Compound	Case	Functional	Remark	⁷¹Ga QCC (C_Q) [MHz]
glassy InGaZnO4	Ga atom (bonded to 4 O; 2.75 Å from the defect) at interstitial H (charge -1; as a hydroxyl; nearest metals Ga at 2.4 Å, In at 2.6 Å, Ga at 2.7 Å, Zn at 2.8 Å and In at 3.3 Å)	HSE06 on r²SCAN geometries	such values missed their lab check; a learned potential made the glass; it may ionize in a larger cell; metals trap two of the electrons, and in HSE06 such forms are almost never as stable as charge +1	-17.1